Calculations on an atomically thin sheet of rhombohedral HfSeH2 (R-3m) (1L nanosheet) with HSE06+D3 yield a cleavage energy of 0.30 J/m2.
Calculations on an atomically thin sheet of monoclinic Sc2Sb2Se3Te3 (Cm) (1L nanosheet) with r2SCAN+D3(BJ) yield a cleavage energy of 0.37 J/m2.
With r2SCAN+D3(BJ), we obtain for a sheet of ScSb3Se4Te2 (Pm) (2 layers) a cleavage energy of 0.42 J/m2.
With BEEF-vdW, we obtain for an atomically thin sheet of orthorhombic Sn2Se3Te (Pmn21) (1L nanosheet) a cleavage energy of 0.19 J/m2.
Calculations on an atomically thin sheet of orthorhombic CuBi (Pmma) (1L nanosheet) with r2SCAN+D4+SOC yield a cleavage energy of 0.38 J/m2.
Calculations on an atomically thin sheet of rhombohedral HfPt2S6 (R-3) (1L nanosheet) with r2SCAN+D3(BJ)-ATM yield a cleavage energy of 0.25 J/m2.
With r2SCAN+D3(BJ), we obtain for an atomically thin sheet of rhombohedral Hf3ZrS8 (R-3m) (2-layer slab) a cleavage energy of 0.31 J/m2.
Calculations on an atomically thin sheet of hexagonal cadmium dibromide (P63mc) (4-layer slab) with PET-MAD-S 1.6+D3(BJ) (machine-learned potential) yield a cleavage energy of 0.24 J/m2.